Calculated properties

monoclinic Al7 B1 N8 (Cm, monoclinic), C at the N position, site 2a at 0.42 0 0.67 by r2SCAN with HSE06 band edges (remark: further charges may be stable) -> number of unpaired electrons (q = +3) 0.00, number of unpaired electrons (q = +2) 1, number of unpaired electrons (q = 0) 1, number of unpaired electrons (q = -1) 0.00
monoclinic CaNb2O6 (calcium metaniobate) (C2/m, monoclinic), (001) surface, terminated by O over Nb, O and O by r2SCAN -> Δz of surface O (positive away from the slab center) 0.21 Å
monoclinic Ba1 Ge1 S4 Si1 (P21/m, monoclinic), Si vacancy, in the growth that favours it most by r2SCAN+rVV10 with HSE06 band edges -> defect formation energy at the valence band maximum (q = -4) 11.55 eV
Heusler Cu2ZrAl (Fm-3m, cubic), (111) surface, terminated by Cu over Al by r2SCAN -> vacuum work function 3.69 eV
cubic Mg4 P6 Rh7 (Im-3m, cubic), (111) surface, terminated by Rh over 3 P by r2SCAN -> vacuum work function 4.39 eV
Li3TaO4 (Pmn21), (010) surface, ending in 2 Li over 2 O, from the bulk band edges by r2SCAN -> CBM depth below vacuum 0.72 eV
monoclinic Ga4 S7 Sn1 (Pc, monoclinic), Ga vacancy, site 2a at 0.5 0.07 0.0, in the growth that favours it most by r2SCAN with HSE06 band edges (remark: further charges may be stable) -> midgap formation energy 1.51 eV
orthorhombic O7 Sr1 V3 (Pmmn, orthorhombic), neutral vanadium vacancy, site 2b at 0.25 0.75 0.41, V-rich by r2SCAN+U -> change in total magnetization 1 μB
orthorhombic manganese monophosphide (Pnma, orthorhombic), (001) surface, terminated by P over Mn by r2SCAN -> vacuum work function 5.18 eV
monoclinic Al4 P6 S18 (C2, monoclinic), F at the S position, site 4c at 0.08 0.02 0.76 by HSE06 -> (-1/+1) level relative to the valence band maximum 1.35 eV, (-1/+1) level's depth below the conduction band minimum 1.86 eV
monoclinic zirconium(IV) oxide, vacancy–Cl complex (V_Zr–Cl_O) by HSE06 (remark: Cl_O–v_Zr(+1) can rearrange into a lower defect; the host may rearrange around Cl_O–v_Zr(+1); Cl_O–v_Zr can rearrange into a lower defect; shallow levels aren't counted) -> max. stable charge state 1 e
Cu3POSe3 (Cm), (001) surface, ending in half a plane of Cu over Se, from the bulk band edges by HSE06 -> E_vac − E_VBM 4.99 eV
sinoite (disilicon dinitride oxide), H–P complex (H_i–P_Si) by r2SCAN (remark: P_Si–H_i(+2) is lower with its parts further apart) -> E_b for (P_Si-H_i)^{+2} formed from P_Si^{+1} + H_i^{+1} (positive if bound) -1.00 eV
SrRh2P2 (I4/mmm), (101) surface, ending in P over Rh by r2SCAN -> isotropic surface stress f (tensile positive) 0.7 N/m
orthorhombic Al4 Ba1 S7 (Pmn21, orthorhombic), (010) surface, terminated by Ba (out of BaS3) over 3 S (out of BaS3) and 2 Al by r2SCAN -> filled surface-state position with respect to the VB maximum 0.11 eV, empty surface state depth below E_C 0.28 eV, isotropic surface stress f (tensile positive) -0.6 N/m
V4O7 (P-1), (001) surface, ending in O over V by r2SCAN -> on-site magnetic moment μ of the outermost V atoms 0.78 μB